DFT results

Formula  Space group  Case  Theory  Remark  Lattice constant c [Å]
Ge2BiSc3Te8  Pm  +1.5% uniaxial strain along [010]  r²SCAN+rVV10  doubtful: two programs disagree under rev-vdW-DF2  14.42
TlCu2BiCl6  R-3  -  r2SCAN meta-GGA  doubtful  21.46